Compound & Space group & System & Functional & Result \\
\hline
IrV$_{2}$O$_{5}$ & Pm, no. 6 & - & r2SCAN+U & volume 10.4 Å³ per atom \\
Mn$_{4}$O$_{5}$(OH)$_{3}$ & P$\bar{1}$, no. 2 & - & r2SCAN+U & density 4.51 g/cm³ \\
Mn$_{2}$Hf$_{3}$MoN$_{3}$ & P4/mmm, no. 123 & - & r2SCAN & density 11.67 g/cm³; energy above competing phases 83 meV/atom; cohesive energy 6.27 eV/atom; states at Fermi level 0.48 per eV per atom \\
Zr$_{2}$Cr$_{3}$Si$_{5}$ & C2/c, no. 15 & - & r2SCAN & density 5.45 g/cm³; energy above competing phases 73 meV/atom; cohesive energy 4.98 eV/atom; states at Fermi level 0.39 per eV per atom \\
CeCoPN & P4/nmm, no. 129 & - & r2SCAN+rVV10 & formation energy -1.32 eV per atom \\
Ga2GeSb & Cm & - & r2SCAN+rVV10 & formation energy -0.03 eV per atom \\
SrNiC & C2/m, no. 12 & - & r2SCAN & volume 18.2 Å³ per atom \\
Ag$_{2}$HfGeO$_{5}$ & P4$_{1}$, no. 76 & - & r2SCAN & density 7.07 g/cm³; energy above competing phases 57 meV/atom; cohesive energy 5.23 eV/atom \\
BaSr$_{3}$Ag$_{4}$Bi$_{4}$ & P$\bar{3}$m1, no. 164 & (01$\bar{1}$4) slab & r2SCAN+rVV10 & surface energy 0.75 J/m² \\
La$_{2}$MnIrN$_{4}$ & Cmmm, no. 65 & - & r2SCAN & largest atomic moment 2.79 μB; magnetisation 0.00 T; size of the spin polarisation at Fermi level 0.00 %; lead of parallel spins over the best other order -120 meV per magnetic atom \\
Ta$_{3}$AgSi & Cm, no. 8 & - & r2SCAN & volume 16.9 Å³ per atom \\
Mn4Ga5Al4Si2 & P-1 & - & r2SCAN & largest atomic moment 2.65 μB; magnetisation 0.00 T; size of the spin polarisation at Fermi level 0.00 % \\
Sr$_{2}$Zn$_{2}$TiN$_{4}$ & Pbcn, no. 60 & - & r2SCAN & magnetic moment 0.00 μB per atom \\
ScCr$_{2}$As$_{2}$ & P$\bar{3}$m1, no. 164 & - & r2SCAN+rVV10 & formation energy -0.75 eV per atom \\
LiSr4CuNi2N4 & Cmmm & double counting: fixed, bands: pbesol, kelvin: 600 & PBEsol+DMFT at 600 K with a fixed double counting & magnetic ions' share of the states at the poorer edge of the gap by DMFT, taken as 0 if there is no gap or a wide band sets it 48 % \\
Y2VMoO6 & P21/c & - & HSE06 & largest atomic moment 1.60 μB; magnetisation 0.00 T; lead of parallel spins over the best other order -31 meV per magnetic atom \\
Li2Ti5Se8 & C2/m & double counting: fixed, bands: r2scan, kelvin: 600 & r2SCAN+DMFT at 600 K with a fixed double counting & magnetic ions' share of the states at the poorer edge of the gap by DMFT, taken as 0 if there is no gap or a wide band sets it 0.00 % \\
FePtSi2 & Pmc21 & - & PBEsol & shear modulus 110 GPa; Young's modulus 280 GPa \\
Nb2HgZn2Al2Si2 & Cmcm & - & r2SCAN & volume 16.2 Å³ per atom \\
BaGe2P2 & P42mc & - & r2SCAN & formation energy -0.63 eV per atom \\
Ac$_{2}$SiO$_{5}$ & P2$_{1}$/c, no. 14 & - & r2SCAN & energy given off in reacting with ice 0.35 eV per molecule; mass that the first step takes up from ice 4.8 % \\
PbTcO$_{3}$ & Imma, no. 74 & - & HSE06 & theoretical least direct gap 2.61 eV; density 9.37 g/cm³; energy above competing phases 23 meV/atom \\
Ti$_{2}$VO$_{6}$ & P2$_{1}$/c, no. 14 & - & r2SCAN+U & formation energy -3.00 eV per atom \\
RbAgFeF$_{6}$ & Imma, no. 74 & - & r2SCAN+U & volume 16.2 Å³ per atom \\